Simulation summary

Fe2PtAlC in P4/mmm / hybrid DFT (HSE06) / calculated electronic band gap: 0.00 eV